Task: estimate the G0W0@r2SCAN result for aluminum phosphide (AlP) in P4$_2$/mnm.
Answer: theoretical fundamental band gap from G₀W₀ 2.89 eV
When AlP (zincblende, F-43m) is measured, the band gap is 2.45 eV (298 K, indirect).

Q: What does DFT-r2SCAN give for the Ba$_{16}$GdSc$_{14}$AlO$_{40}$ (001) surface in Pm?
A: The surface energy per unit area is 0.96 J/m2.

Task: estimate the DFT-r2SCAN result for Sc$_5$Hf$_2$Ta$_3$Os$_{10}$ in R$\bar{3}$m.
Answer: G-modulus 124 GPa and Young modulus 317 GPa

Task: estimate the r2SCAN+U+rVV10 result for the (001) surface of KCu6O8 in C2/m.
Answer: ionization potential (IP) 5.18 eV

Task: estimate the DFT-HSE06 result for Ir2SiO6 in Cmmm.
Answer: largest atom-resolved magnetic moment 0.39 Bohr magnetons and J$_s$ 0.13 T

Task: estimate the HSE06+D3 result for ZnAlAsSe in R3m.
Answer: average volume per atom 22.1 Å³ per atom

Task: estimate the DFT-r2SCAN result for the (015) surface of MnPtCd in Imm2.
Answer: surface energy per unit area 1.23 J/m2

Q: What does r2SCAN+D4 give for the (001) surface of GaGe2Si15Te2 in C2/m?
A: The surface energy per unit area is 0.12 J/m2.

Q: What does r2SCAN+rVV10 give for Cs4AsO3 in R-3m (remark: the magnetic order is undecided)?
A: The largest atom-resolved magnetic moment is 0.01 Bohr magnetons, the J$_s$ is 0.02 T and the modulus of the electron spin polarization P(E$_F$) is 64 %.

Task: estimate the HSEsol result for Mg$_5$Cd$_{24}$SnSe$_{30}$ in C2.
Answer: average volume per atom 27.8 Å³ per atom

Task: estimate the DFT-r2SCAN result for In$_{16}$N$_{15}$ in I$\bar{4}$3m (without spin polarization).
Answer: average volume per atom 16.1 Å³ per atom

Task: estimate the DD-r2SCANH with spin-orbit coupling result for Rb$_2$Sc$_2$Te$_3$S in R3m.
Answer: minimum direct energy gap less the fundamental gap with the dielectric-dependent hybrid DD-r²SCANH 0.54 eV

Q: What does DFT-r2SCAN give for BaMgSi$_4$O$_{10}$ in P4/ncc?
A: The net magnetic moment μ is 0.00 μB per atom.

Task: estimate the r2SCAN, of the electrons alone, at long wavelengths result for scheelite-type zirconium germanate.
Answer: refraction index 2.128 and linear birefringence 0.058

Task: estimate the DFT-r2SCAN result for the (110) surface of zinc oxide (ZnO) in Immm (remark: may be polar).
Answer: surface energy per unit area 0.85 J/m2

Task: estimate the HSE06 with spin-orbit coupling result for ordered CdTe$_{0.25}$S$_{0.75}$ in R3m.
Answer: theoretical E$_g$ 0.36 eV

Q: What does DFT-r2SCAN give for Mo$_2$Ru$_5$Zn$_3$ in Cmcm?
A: The net magnetic moment μ is 0.00 μB per atom.

Q: What does r2SCAN+rVV10 give for Na$_4$Al$_3$Ge$_{20}$ in Pm$\bar{3}$n?
A: The formation energy is -0.08 eV atom⁻¹.

Task: estimate the r2SCAN+rVV10 result for the (001) surface of BiNb2S4 in C2.
Answer: surface energy per unit area 0.53 J/m2

Task: estimate the r2SCAN+U result for Zn$_3$FeO$_4$ in Pmn2$_1$.
Answer: density 5.45 g/cm³ and energy relative to competing phases 29 meV atom⁻¹

Q: What does DFT-r2SCAN give for the ScHf$_6$TaGe$_{16}$ (130) surface in C2 (remark: on the HfTaGe6 side of (130), with the saddle 0.19 eV below the gas)?
A: The activation barrier E$_a$ for dissociative adsorption of H$_2$(g) calculated with the r2SCAN functional is 0 eV.

Q: What does r2SCAN+U give for Ba3FeW2O12 in C2/c?
A: The formation energy is -2.43 eV atom⁻¹.

Task: estimate the DFT-r2SCAN result for pyrochlore terbium pyrogermanate (metal: Mg).
Answer: reduction potential vs. Mg 1.54 V and Mg capacity of the first reduction step 93 mAh/g

Q: What does DFT-r2SCAN give for MoSn$_{16}$Ge$_{15}$Si$_{31}$As in P1?
A: The formation energy is 0.14 eV atom⁻¹.